1. 4H-SiC (P63mc), Ba on C's site, 4H polytype, hexagonal (h) C site, charge +2, 2 unpaired electrons: r2SCAN Ba self-force constant along the softest principal axis 9.8 eV/Å², middle eigenvalue of the on-site force-constant matrix of Ba 9.8 eV/Å², largest eigenvalue of the on-site force-constant matrix of Ba 10.3 eV/Å²